{"compound": "perovskite SrHfO3:Zn,Ta (1 Zn_Hf + 2 Ta_Hf per 8 f.u.)", "system": "lowest-energy arrangement found, stress-free, space group P-1, pseudocubic axes with a ≤ b ≤ c, single domain at 0 K, clamped strain", "method": "r2SCAN+rVV10 with PBEsol's Born charges and ε∞", "remark": "not checked against measurements", "permittivity between fields of ±1 MV/cm (along b)": 32.9, "polarization induced by 1 MV/cm (along b) [μC/cm²]": 2.82, "energy density stored at 1 MV/cm (along b) [J/cm³]": 1.40}
{"compound": "α-cristobalite SiO2(101) with 4.9 single silanols per nm²", "system": "band of the symmetric N-C stretch of CH3 bonded to N (3 modes per cell) at the reacting site after the step O-SiMe3* + Sn(NMe2)4 → O-Sn(NMe2)3* + SiMe3(NMe2) (earlier: SiMe3(NMe2) binds at O-H and loses NMe2 as HNMe2), 1.6 nm² cell", "method": "GGA-PBEsol", "remark": "not checked against measurements; the product may have lower forms", "infrared intensity (per cell, field normal to the surface) [km/mol]": 44}
{"compound": "second transition state in the aqueous cleavage of the Si-O bond of Si(C6H5)(OH)2-OSiH3 (a cluster model of a low-k film or a silane's monolayer) by water", "system": "3 further explicit waters, in pure water, associative path; at this point: H transfer", "method": "ωB97M-V/SMD//B3LYP-D4", "Si-O Wiberg bond order (bond to the leaving group)": 0.54, "intrinsic atomic orbital charge on the central Si [e]": 1.78, "intrinsic atomic orbital charge on the leaving O [e]": -1.04}
{"compound": "aqueous conversion of [Sn(C2O4)2(H2O)2] (octahedral, singlet, ligand bound by 4 carboxyl O) to [Sn(C2HO4)(C2O4)(OH)(H2O)2] (octahedral, singlet, ligand bound by 3 carboxyl O, protonated at carboxyl O)", "system": "balanced by liquid water; ligand, in any protonation state: oxalate", "method": "PBE0-D3(BJ)/SMD//B3LYP-D4 with no outer waters", "remark": "not checked against measurements", "standard Gibbs energy change at 25 °C [kJ/mol]": 10.3}
{"compound": "Ir", "space_group": "#225", "system": "random distribution of Mo on the Ir sublattice, N_defects/N_sites = 5.8/100", "method": "r2SCAN on PBEsol geometries", "density of states at the Fermi level [states/(eV atom)]": 0.82}
{"compound": "monoclinic HfO2", "system": "substitutional silicon impurity at the hafnium site paired with a substitutional sulfur impurity at the oxygen site, charge +1, spin 1/2, on the O site with 4 Hf at a mean 2.20 Å, about C1 symmetry, nucleus: Si with 4 O at 1.66 to 1.83 Å and 1 S at 2.18 Å, part of the defect, 2.18 Å from the atom with the most spin", "method": "DD-PBE0 on HSE06 geometries", "remark": "this charge is never the stable one", "net spin on the atom (in its Voronoi cell) [electrons]": -0.005}
{"compound": "ZnTe", "space_group": "#216", "system": "shear plane (111), shear direction [1-10], remaining stresses zero", "method": "r²SCAN", "true shear stress (at 42% shear strain) [GPa]": 4.25, "true shear stress (at 45.5% shear strain) [GPa]": 4.11}
{"compound": "AlH3 adsorbed on the ZrAl3(110) surface, D0₂₃ structure, Al-terminated", "method": "optB88-vdW//rev-vdW-DF2", "remark": "the same calculation in rev-vdW-DF2 missed its lab check", "adsorption energy (negative if bound) [eV]": -2.12, "formation energy (against Al(s) and H2(g)) [eV]": -0.91}
{"compound": "Mo2C", "space_group": "Pbcn", "system": "Ti migration by the vacancy mechanism, on Mo's site, paired with a vacancy of Mo, axes a < c < b", "method": "optB86b-vdW on r2SCAN geometries", "remark": "the same calculation in r2SCAN missed its lab check", "activation energy of diffusion at a fixed vacancy concentration [eV]": 2.65}
{"compound": "elementary step BHCl* + * → BH* + Cl* on Rh(100)", "method": "rev-vdW-DF2", "remark": "this method missed its lab check", "activation barrier from the adsorbed reactant [eV]": 0.02}
{"compound": "BAs", "space_group": "F-43m", "system": "Ga on B's site at the coherent twin boundary on (111), a rotation twin, charge 0", "method": "HSE06 on r2SCAN geometries (VASP)", "remark": "not checked against measurements", "segregation energy (on the site nearest the fault plane, negative if bound) [eV]": -0.091}
{"compound": "Ga vacancy point defect near the junction of GaN(0001) and Al0.5Ga0.5N lattice-coherent with it in the plane", "system": "1.6 Å into the GaN from interface 2, the N face, (000-1), of GaN against Al0.5Ga0.5N, at a site bonded to 4 N, Fermi level at the VBM of GaN, against α-Ga", "method": "HSE", "remark": "one site in one model; the defect moves or rebonds away from this site; a hybrid's energy for a metal is a doubtful reference; not checked against measurements", "formation energy (charge +4) [eV]": 5.34, "formation energy (charge +2) [eV]": 6.40}